Simulation summary

Formula & System & Method & Remark & Initial-state contribution to the Ga 1s binding energy shift from the average over Ga atoms in the defect-free film [eV] & Initial-state ΔBE(Ga 1s) vs. the same atom without the defect [eV] \\
\hline
amorphous indium gallium zinc oxide with an atomic ratio of In:Ga:Zn = 1:3:2 & Ga atom (bonded to 4 O; 3.69 Å from the defect) at an O vacancy (charge +2; the missing O was bonded to 2 In and 2 Zn; nearest metals In at 2.0 Å, In at 2.2 Å, Zn at 2.7 Å, Zn at 3.2 Å and Zn at 3.7 Å) & r2SCAN & not checked against measurements; a learned potential made the glass; without the cell's charged background, about 0.2 eV higher per unit of positive charge; with the core hole its sign may differ & 0.23 & 0.43 \\
a-InGaZnO4 at a low density of 4.75 g/cm³ & Ga atom (bonded to 4 O; 3.95 Å from the defect) at an O vacancy (charge +2; the missing O was bonded to 2 In, 1 Ga and 1 Zn; nearest metals Ga at 2.1 Å, In at 2.2 Å, In at 2.7 Å, Zn at 2.9 Å and Ga at 3.1 Å) & r2SCAN & not checked against measurements; a learned potential made the glass; includes a lasting rearrangement of the glass; without the cell's charged background, about 0.2 eV higher per unit of positive charge; with the core hole its sign may differ & 0.36 & 0.12 \\
amorphous indium gallium zinc oxide with an atomic ratio of In:Ga:Zn = 1:1:2 & Ga atom (bonded to 5 O; to 4 O without the defect; 3.80 Å from the defect) at an O vacancy (charge 0; the missing O was bonded to 2 Ga and 1 Zn; nearest metals Ga at 1.5 Å, Ga at 1.8 Å, Ga at 3.2 Å, Zn at 3.3 Å and Zn at 3.4 Å) & r2SCAN & not checked against measurements; a learned potential made the glass; includes a lasting rearrangement of the glass; with the core hole its sign may differ & 0.33 & 0.04 \\
amorphous indium gallium zinc oxide with an atomic ratio of In:Ga:Zn = 4:2:3 & Ga atom (bonded to 4 O; 3.15 Å from the defect) at an O vacancy holding two H (charge +2; as one H on metal and a hydroxyl; the missing O was bonded to 3 In; nearest metals In at 2.1 Å, In at 2.5 Å, Zn at 2.8 Å, In at 2.9 Å and Zn at 3.4 Å) & r2SCAN & not checked against measurements; a learned potential made the glass; without the cell's charged background, about 0.2 eV higher per unit of positive charge; with the core hole its sign may differ & 0.13 & 0.01 \\
amorphous indium gallium zinc oxide with an atomic ratio of In:Ga:Zn = 1:2:1 & Ga atom (bonded to 4 O; 3.47 Å from the defect) at interstitial H (charge +1; as a hydroxyl; nearest metals Ga at 2.4 Å, Zn at 2.7 Å, In at 2.7 Å, Ga at 2.8 Å and In at 3.0 Å) & r2SCAN & not checked against measurements; a learned potential made the glass; without the cell's charged background, about 0.2 eV higher per unit of positive charge; with the core hole its sign may differ & 0.06 & 0.12 \\
non-crystalline In-Ga oxide of metal composition In:Ga = 1:2 & Ga atom (bonded to 4 O; 2.62 Å from the defect) at interstitial H (charge +1; as a hydroxyl; nearest metals Ga at 2.4 Å, In at 2.5 Å, Ga at 2.6 Å, In at 2.7 Å and Ga at 2.8 Å) & r2SCAN & not checked against measurements; a learned potential made the glass; without the cell's charged background, about 0.2 eV higher per unit of positive charge; with the core hole its sign may differ & -0.38 & 0.05 \\
amorphous indium gallium zinc oxide with an atomic ratio of In:Ga:Zn = 3:2:1 & Ga atom (bonded to 4 O; 3.92 Å from the defect) at an O vacancy holding one H (charge -1; as H on metal; the missing O was bonded to 3 In and 1 Ga; nearest metals Ga at 2.0 Å, In at 2.3 Å, In at 2.3 Å, In at 2.8 Å and Zn at 3.5 Å) & r2SCAN & not checked against measurements; a learned potential made the glass; it may ionize in a larger cell; metals trap two of the electrons, and in HSE06 such forms are almost never as stable as charge +1; includes a lasting rearrangement of the glass; without the cell's charged background, about 0.2 eV higher per unit of positive charge; with the core hole its sign may differ & -0.26 & -0.32 \\
non-crystalline In-Ga oxide of metal composition In:Ga = 1:1 & Ga atom (bonded to 4 O; 3.38 Å from the defect) at an O vacancy holding one H (charge +1; as H on metal; the missing O was bonded to 3 In; nearest metals In at 2.0 Å, In at 2.2 Å, In at 2.5 Å, Ga at 3.4 Å and In at 3.4 Å) & r2SCAN & not checked against measurements; a learned potential made the glass; without the cell's charged background, about 0.2 eV higher per unit of positive charge; with the core hole its sign may differ & 0.23 & 0.20 \\
amorphous Ga2O3 & Ga atom (bonded to 4 O; 3.29 Å from the defect) at interstitial H (charge -1; as a hydroxyl; nearest metals Ga at 2.6 Å, Ga at 2.6 Å, Ga at 2.8 Å, Ga at 2.9 Å and Ga at 3.1 Å) & r2SCAN & not checked against measurements; a learned potential made the glass; metals trap two of the electrons, and in HSE06 such forms are almost never as stable as charge +1; includes a lasting rearrangement of the glass; without the cell's charged background, about 0.2 eV higher per unit of positive charge; with the core hole its sign may differ & 0.58 & -0.08 \\
amorphous indium gallium zinc oxide with an atomic ratio of In:Ga:Zn = 1:4:1 & Ga atom (bonded to 6 O; 2.51 Å from the defect) at interstitial H (charge +1; as a hydroxyl; nearest metals Ga at 2.4 Å, Ga at 2.5 Å, Ga at 2.6 Å, Ga at 2.6 Å and In at 2.7 Å) & r2SCAN & not checked against measurements; a learned potential made the glass; without the cell's charged background, about 0.2 eV higher per unit of positive charge; with the core hole its sign may differ & -0.24 & 0.27 \\
amorphous In-Ga-Zn oxide (In:Ga:Zn = 3:1:2) & Ga atom (bonded to 4 O; 3.02 Å from the defect) at an O vacancy (charge 0; the missing O was bonded to 1 In, 1 Ga and 2 Zn; nearest metals In at 1.4 Å, Zn at 1.8 Å, Zn at 2.6 Å, Ga at 3.0 Å and Ga at 3.6 Å) & r2SCAN & not checked against measurements; a learned potential made the glass; with the core hole its sign may differ & 0.03 & -0.04 \\
amorphous In-Ga-Zn oxide (In:Ga:Zn = 10:1:1) & Ga atom (with a share of the trapped electrons; neighbours O at 1.82, 1.89 and 1.89 Å; nearest metal In at 3.05 Å; 1.81 Å from the defect) at an O vacancy (charge 0; the missing O was bonded to 2 In and 1 Ga; nearest metals Ga at 1.8 Å, In at 2.1 Å, In at 2.6 Å, In at 3.1 Å and In at 3.2 Å) & r2SCAN & not checked against measurements; a learned potential made the glass; it may ionize in a larger cell; with the core hole its sign may differ & 0.13 & 0.28 \\